1. ordered Hf0.5Zr0.5O2 (space group Pc, #7), F–Y complex (FO–YZr), polar orthorhombic phase, Hf and Zr in alternate (001) planes, charge -1, spin 1/2, on the O site with 1 Hf and 2 Zr at a mean 2.11 Å, about C1 symmetry, nucleus: Zr with 6 O at 2.11 to 2.40 Å and 1 F at 2.19 Å, with the most spin: HSE06 (remark: not checked against measurements; this charge is never the stable one) ⁹¹Zr quadrupole coupling constant CQ 23.1 MHz, EFG asymmetry parameter η 0.33
2. monoclinic zirconium oxide (space group P21/c, #14), Ge–Sc complex (GeZr–ScZr), charge 0, spin 1/2, about C1 symmetry, nucleus: Zr with 7 O at 2.08 to 2.22 Å, 3.17 Å from the atom with the most spin: HSE06 (remark: a lower, rearranged state exists) ⁹¹Zr quadrupole coupling constant CQ -24.7 MHz, EFG asymmetry parameter η 0.65, Voronoi spin population of the atom -0.005 electrons, atomic s spin population ρs (PAW sphere) -0.001 electrons, d-projected spin magnetization within the atom's PAW sphere -0.004 electrons